Calculated properties

AuAg₉In₂ (space group Cmmm), at 12 GPa | LDA | density of states within about 0.4 eV of the Fermi level: 0.276 states/eV per atom
ordered Sn₀.₂₅Ge₀.₇₅ (space group P4̄m2), +2% biaxial strain in the (110) plane | PBEsol+SOC | density of states within about 0.2 eV of the Fermi level: 0.072 states/eV per atom | energy relative to the unstrained cell: 6.177 meV/atom | mean in-plane stress, positive in tension: 1.839 GPa
AlB₃N₄ (space group Imm2) | PBE+D3(BJ) | mean electron mass: 0.66 electron masses
Na2BaMgPNO8 (space group P3) | PBE (remark: doubtful) | hole mass (harmonic mean over directions): 3.245 m_e
Sn₂Cu (space group Fm3̄m) | PET-OMat-S (machine-learned potential) | shear modulus (Hill average): 16.33 GPa | Young's modulus (Hill average): 45.23 GPa | elastic constant C11: 104.4 GPa | elastic constant C12: 46.31 GPa | elastic constant C44: 10.87 GPa | Poisson's ratio (Hill average): 0.385
ordered ZnS₀.₇₅Se₀.₂₅ (space group P3m1), +2% uniaxial strain along [0001] | Stillinger-Weber (force field) | energy relative to the unstrained cell: 2.127 meV/atom | uniaxial stress, positive in tension: 1.636 GPa
rocksalt AlP (space group Fm3̄m) | r²SCAN | volume: 16.0 Å³ per atom
CuInO₂ (space group P4mm), at 6 GPa | PBEsol | density of states within about 0.2 eV of the Fermi level: 0.277 states/eV per atom | mean Fermi velocity: 5.913 10⁵ m/s